When gaseous AlMe2(NCO) (name: (isocyanato)dimethylaluminium) is calculated with binary-encounter-Bethe (BEB) theory on G0W0 levels//ωB97X-D3(BJ) (remark: not checked against measurements), the total electron ionization cross section at 100 eV is 13.5 Å², the total electron ionization cross section at 200 eV is 10.8 Å², the total electron ionization cross section at 500 eV is 6.38 Å² and the total electron ionization cross section at 1000 eV is 3.87 Å².

When gaseous CF3CHF (name: 1,2,2,2-tetrafluoroethyl radical) is calculated with binary-encounter-Bethe (BEB) theory on G0W0 levels//ωB97X-D3(BJ) (remark: not checked against measurements), the total electron ionization cross section at 100 eV is 8.09 Å², the total electron ionization cross section at 200 eV is 7.44 Å², the total electron ionization cross section at 500 eV is 4.93 Å² and the total electron ionization cross section at 1000 eV is 3.14 Å².

We ran binary-encounter-Bethe (BEB) theory on G0W0 levels//ωB97X-D3(BJ) on gaseous AsBr3 (name: arsenic tribromide) (remark: not checked against measurements) and found that its total electron ionization cross section at 100 eV is 15.4 Å², its total electron ionization cross section at 200 eV is 11.3 Å², its total electron ionization cross section at 500 eV is 6.27 Å² and its total electron ionization cross section at 1000 eV is 3.70 Å².

When gaseous C2H5Cl (name: chloroethane) is calculated with binary-encounter-Bethe (BEB) theory on G0W0 levels//ωB97X-D3(BJ) (remark: not checked against measurements), the total electron ionization cross section at 100 eV is 9.06 Å², the total electron ionization cross section at 200 eV is 7.06 Å², the total electron ionization cross section at 500 eV is 4.07 Å² and the total electron ionization cross section at 1000 eV is 2.45 Å².

When gaseous TiF4(thf) (name: tetrafluoro(tetrahydrofuran)titanium) is calculated with binary-encounter-Bethe (BEB) theory on G0W0 levels//ωB97X-D3(BJ) (remark: not checked against measurements), the total electron ionization cross section at 100 eV is 19.5 Å², the total electron ionization cross section at 200 eV is 16.9 Å², the total electron ionization cross section at 500 eV is 10.7 Å² and the total electron ionization cross section at 1000 eV is 6.67 Å².

When gaseous B(NCO)3 (name: tris(isocyanato)borane) is calculated with binary-encounter-Bethe (BEB) theory on G0W0 levels//ωB97X-D3(BJ) (remark: not checked against measurements), the total electron ionization cross section at 100 eV is 14.7 Å², the total electron ionization cross section at 200 eV is 12.6 Å², the total electron ionization cross section at 500 eV is 7.83 Å² and the total electron ionization cross section at 1000 eV is 4.86 Å².

When gaseous SOBr2 (name: thionyl bromide) is calculated with binary-encounter-Bethe (BEB) theory on G0W0 levels//ωB97X-D3(BJ) (remark: not checked against measurements), the total electron ionization cross section at 100 eV is 12.3 Å², the total electron ionization cross section at 200 eV is 9.52 Å², the total electron ionization cross section at 500 eV is 5.48 Å² and the total electron ionization cross section at 1000 eV is 3.29 Å².

We ran binary-encounter-Bethe (BEB) theory on Hartree-Fock orbitals with an ωB97M-V threshold on gaseous ScCl2(OSiMe3) (name: dichloro(trimethylsiloxo)scandium) (remark: not checked against measurements) and found that its total electron ionization cross section at 100 eV is 21.5 Å², its total electron ionization cross section at 200 eV is 17.0 Å², its total electron ionization cross section at 500 eV is 9.93 Å² and its total electron ionization cross section at 1000 eV is 6.01 Å².

When gaseous tfac (name: the neutral radical of the trifluoroacetylacetonato ligand) is calculated with binary-encounter-Bethe (BEB) theory on G0W0 levels//ωB97X-D3(BJ) (remark: not checked against measurements), the total electron ionization cross section at 100 eV is 15.8 Å², the total electron ionization cross section at 200 eV is 13.8 Å², the total electron ionization cross section at 500 eV is 8.77 Å² and the total electron ionization cross section at 1000 eV is 5.49 Å².

When gaseous CoF(OH) (name: fluoro(hydroxo)cobalt) is calculated with binary-encounter-Bethe (BEB) theory on G0W0 levels//ωB97X-D3(BJ) (remark: not checked against measurements), the total electron ionization cross section at 100 eV is 6.75 Å², the total electron ionization cross section at 200 eV is 6.29 Å², the total electron ionization cross section at 500 eV is 4.31 Å² and the total electron ionization cross section at 1000 eV is 2.80 Å².

When gaseous ZrCl3(hfac) (name: trichloro(hexafluoroacetylacetonato)zirconium) is calculated with binary-encounter-Bethe (BEB) theory on G0W0 levels//ωB97X-D3(BJ) (remark: not checked against measurements), the total electron ionization cross section at 100 eV is 30.8 Å², the total electron ionization cross section at 200 eV is 26.2 Å², the total electron ionization cross section at 500 eV is 16.3 Å² and the total electron ionization cross section at 1000 eV is 10.1 Å².

We ran binary-encounter-Bethe (BEB) theory on G0W0 levels//ωB97X-D3(BJ) on gaseous CCl4 (name: carbon tetrachloride) (remark: not checked against measurements) and found that its total electron ionization cross section at 100 eV is 14.5 Å², its total electron ionization cross section at 200 eV is 11.2 Å², its total electron ionization cross section at 500 eV is 6.43 Å² and its total electron ionization cross section at 1000 eV is 3.85 Å².

When gaseous MoCl5(NH2) (name: amidopentachloromolybdenum) is calculated with binary-encounter-Bethe (BEB) theory on G0W0 levels//ωB97X-D3(BJ) (remark: not checked against measurements), the total electron ionization cross section at 100 eV is 24.3 Å², the total electron ionization cross section at 200 eV is 18.9 Å², the total electron ionization cross section at 500 eV is 10.9 Å² and the total electron ionization cross section at 1000 eV is 6.53 Å².

When gaseous SnF2Br (name: bromodifluorotin) is calculated with binary-encounter-Bethe (BEB) theory on G0W0 levels//ωB97X-D3(BJ) (remark: not checked against measurements), the total electron ionization cross section at 100 eV is 9.42 Å², the total electron ionization cross section at 200 eV is 7.70 Å², the total electron ionization cross section at 500 eV is 4.66 Å² and the total electron ionization cross section at 1000 eV is 2.86 Å².

We ran binary-encounter-Bethe (BEB) theory on G0W0 levels//ωB97X-D3(BJ) on gaseous GeFCl2 (name: dichlorofluorogermyl radical) (remark: not checked against measurements) and found that its total electron ionization cross section at 100 eV is 10.3 Å², its total electron ionization cross section at 200 eV is 8.18 Å², its total electron ionization cross section at 500 eV is 4.81 Å² and its total electron ionization cross section at 1000 eV is 2.92 Å².

When gaseous CNMe (name: methyl isocyanide) is calculated with binary-encounter-Bethe (BEB) theory on G0W0 levels//ωB97X-D3(BJ) (remark: not checked against measurements), the total electron ionization cross section at 100 eV is 6.15 Å², the total electron ionization cross section at 200 eV is 4.99 Å², the total electron ionization cross section at 500 eV is 2.97 Å² and the total electron ionization cross section at 1000 eV is 1.81 Å².